Computed values

formula, space group, system, functional, spread of the adsorption energy of S over BEEF-vdW's ensemble [eV]
(010)-oriented Ag3Po surface, Pmmn, slab: large, the study of adsorption in BEEF-vdW (on RPBE's structures), 0.17